Computed values

CHGNet 0.3.0 (machine-learned potential) run on BaSiV2O8 (space group #164) finished: compression modulus = 73 GPa
PBEsol run on BaBi2O6 (space group #162) finished: compression modulus = 75 GPa
MACE-MPA-0 (machine-learned potential) run on Ga2B4AsSb5 (space group #25) finished: compression modulus = 89 GPa
MACE-MPA-0 (machine-learned potential) run on Ta2Nb4FeIr (space group #6) finished: compression modulus = 207 GPa